Calculated properties

crystal	case	functional	remark	min E_seg vs. substitutional solute in bulk MoSi2 (E_seg < 0: segregation favored) [eV]
Cl on the Si site at the (114)[1-10] symmetric tilt grain boundary in C11b MoSi2	0.81 nm² per solute atom	RPBE	not checked against measurements	-1.81